Calculated properties

Task: estimate the r2SCAN+rVV10 result for monoclinic (P21/c) Hf0.5Zr0.5O2 with Y on 12.5% of the cation sites and Mo on 6.25% of the cation sites (stress-free, one quasi-random Hf13Zr13Y4Mo2O64 cell).
Answer: mass per unit volume 7.524 g/cm³ and effective polar optical phonon frequency 333 1/cm

Task: estimate the rev-vdW-DF2 result for solid Y(C11H24N3)(C5H5)2 (C11H24N3 has SMILES CC(C)[N-]C(=NC(C)(C)C)NC(C)C) (molecular crystal, space group Pbca, 8 formula units per primitive cell, hypothetical packing copied from the Er analogue).
Answer: volumetric mass density 1.315 g/cm³, smallest lattice constant 10.911 Å, intermediate lattice parameter 14.892 Å and largest unit cell dimension 25.959 Å